Simulation summary

formula  space group  system  experiment  theory  remark  result
PbCdAs2  P-4m2  -  -  vdW-DF2  without LO-TO splitting  top zone-centre optical mode 164 cm-1
AgCa3Sr  Pm-3m  -  -  DFT (LDA)  -  E_f -0.1 eV atom⁻¹
CoSbS4  C2/m  constrained to the CoAsS4 lattice  -  r²SCAN+rVV10  -  min. optical phonon freq. at Γ (imag. as negative) 124.4 cm-1
HgCu2GeS2Te2  C2  under biaxial strain of +1% in the (010) plane  -  HISS  -  calculated bandgap energy 1.2 eV
CsAsF6  R-3m  -  -  HSE06@PBE  -  calculated minimum vertical band gap 7.679 eV
K2PbSTe  P21/m  -  -  DFT-r2SCAN  -  cell length a 9.109 Å; b-axis lattice constant 4.535 Å; lattice constant c 9.797 Å; ρ 3.772 g/cc; average nearest-neighbour interatomic distance 2.896 Å; conventional-cell β 104.4 degrees
Nb2ZrSi2C5  P3m1  -  -  SevenNet-0 (machine-learned potential)  doubtful: the cell is unstable against strain in DFT  elastic tensor component C44 27.20 GPa; ν (Hill average) 0.385; polycrystalline longitudinal elastic wave velocity vl 7.305 km s⁻¹; S-wave velocity of the polycrystalline material 3.156 km s⁻¹; Debye temperature from elastic constants 450.7 K
Hg4SeTe3  I-42m  -  -  Stillinger-Weber (force field)  -  min. optical phonon freq. at Γ (imag. as negative) 54.61 cm-1
Zr2S2SeTe  P3m1  under biaxial strain of +1.5% in the (0001) plane  -  HSE06+D3(BJ)  -  cell volume per atom 24 Å³/atom
LaBrI2  P21/m  -  -  DFT-PBEsol  -  E_f -1.9 eV atom⁻¹
BeZn2CdS4  P-42m  -  -  DFT-HSE06  -  calculated bandgap energy 3.4 eV
Ag2LiSi  Fm-3m  -  -  AM05  -  cell volume per atom 15 Å³/atom
GaRu3  Fm-3m  -  -  DFT-r2SCAN  -  E_f 0.0 eV atom⁻¹
Sb2Te3  C2/m  -  Sb2Te3 (tetradymite, R-3m): band gap 0.3 eV (298 K)  HISS  -  calculated bandgap energy 0.6 eV
Ag3Au  I4/mmm  -  -  vdW-DF3-opt2  -  min. optical phonon freq. at Γ (imag. as negative) 94.30 cm-1
AlGa2Sb3  P63mc  -  -  DFT-HSE06  -  calculated minimum vertical band gap 0.944 eV